Calculated properties

HSE06 run on zircon-type ZrSiO4, Ru_Zr center finished: nearest-neighbour distance d_NN of Ru (neighbour: O), charge +2 = 1.94 angstrom, Ru dopant offset from the lattice site at q = +2 = 0.15 angstrom, nearest-neighbour distance d_NN of Ru (neighbour: O), charge +1 = 1.96 angstrom, Ru dopant offset from the lattice site at q = +1 = 0.32 angstrom, nearest-neighbour distance d_NN of Ru (neighbour: O), charge 0 = 1.98 angstrom, Ru dopant offset from the lattice site at q = 0 = 0.38 angstrom